DFT results

| Compound | Symmetry | System | Functional | Result |
|---|---|---|---|---|
| ScNb2B6 | #191 | - | r²SCAN+rVV10 | bulk modulus 261 GPa |
| Cu3SI | #62 | - | r²SCAN+rVV10 | computed band gap 0.8 eV |
| Rb2AgIn7 | P4mm | (102) surface | DFT (r2SCAN) | surface energy 0.5 J/m² |
| Zn5O2(AsO4)2 | #2 | nonmagnetic calculation | r²SCAN+U | computed band gap 2.2 eV |